Simulation summary

We ran r2SCAN on Mg on Ga's site with added H near the interface of amorphous HfO2 on amorphous InGa3Zn2O8 (2.9 Å into the amorphous InGa3Zn2O8 from interface 1) (remark: one site in one model; this method missed its lab check) and found that its r(O-H) at charge 0 is 0.977 angstrom, its harmonic O-H stretching-mode wavenumber (q = 0) is 3506 cm⁻¹, its anharmonically corrected O-H stretching frequency, q = 0 is 3285 cm⁻¹, its harmonic vibrational frequency of the O-D stretch, charge 0 is 2552 cm⁻¹ and its anharmonic fundamental O–²H stretch wavenumber, charge state 0 is 2435 cm⁻¹.

We ran ωB97X-D3(BJ) on gaseous Cd(OH)2⁻ (doublet, anion of: dihydroxocadmium) and found that its E_ZPE is 0.649 eV, its lowest vibrational frequency in the harmonic approximation is 105 cm⁻¹ and its ω_max (harmonic) is 3874 cm⁻¹.

We ran ωB97M-V/SMD//B3LYP-D4 on Ga(OH)2(H2O)–AsH2 + H2O (aqueous Ga–As cleavage, GaAs cluster model) (hydrolysis in pure water, 4 additional explicit water molecules) (remark: this method missed its lab check; includes the metal's uptake of water; the metal may hold too few waters) and found that its E_elec(RC) rel. to isolated reactants is -72.3 kJ/mol, its electronic energy of the first transition state relative to the separated reactants (H transfer) is 18.8 kJ/mol, its electronic energy of the intermediate relative to the separated reactants (with the bond whole and no new group other than water on the metal) is -30.4 kJ/mol, its ΔE_elec of the Ga–As bond-breaking transition state TS2 vs. separated reactants is -34.0 kJ/mol and its ΔEel(separated reactants → product complex) is -48.7 kJ/mol.

We ran r2SCAN on the recoil ejection of Cl from the surface of initially clean asymmetric-dimer Si(100)-p(2×2) with Cl added to a coverage of 3.4 × 10¹⁴ atoms/cm² (Cl recoil perpendicular to and away from the surface, outermost site, 1 Cl–Si surface bond, cell area 1.18 nm², 0 K) and found that its chlorine–silicon bond length to the surface before the kick is 2.06 angstrom and its pre-kick Bader charge of the kicked Cl is -0.74 e.

When the first transition state in the aqueous cleavage of the Ge-O bond of Ge(OH)3-OSiH3 (a cluster model of SiGe's oxide) by HO2⁻ (keeping its O-O bond) (3 further explicit waters, etchant at 1 mol/L, associative path; at this point: Ge-O forms) is calculated with ωB97M-V/SMD//B3LYP-D4, the Wiberg index of the scissile Ge–O bond to the leaving group is 0.69, the IAO net charge q(Ge) of the central atom is 1.74 e, the leaving-oxygen IAO charge is -1.00 e and the WBI(Ge–O, forming) is 0.09.

We ran LAK + Boltzmann transport with a constant mean free path on LuPtSn in P-62m (geometry optimized at the r²SCAN level) (remark: the same calculation in r2SCAN missed its lab check; so anisotropic that a polycrystal's value can lie far from the mean) and found that its apparent carrier concentration from the magnitude of the mean Hall coefficient at 295 K is 0.507 ×10²² cm⁻³ and its μ_Hall/ℓ (T = 295 K, MFP ℓ in nm) is 4.63 cm²/(V s).

When the gas-phase ligand exchange WF6 + BH3 → WHF5 + BH2F is calculated with PW6B95-D3(BJ)//ωB97X-D3(BJ) (remark: not checked against measurements), the singlet TS enthalpy at 298 K with respect to the isolated reactants (step 1 of 2) is 26.0 kJ/mol.

When aqueous [Ga(C7H6N2)(H2O)5]³⁺ (octahedral, singlet, ligand bound by 1 ring N, protonated at ring N; ligand, in any protonation state: benzimidazole) is calculated with ωB97M-V/SMD//B3LYP-D4 with no outer waters, the intrinsic atomic orbital (IAO) charge of the Ga atom is 1.38 e, the intrinsic atomic orbital charge on the benzimidazole ligand is 0.38 e, the ⟨q_IAO⟩ of the H₂O ligands is 0.25 e and the q_IAO(most positive H) is 0.456 e.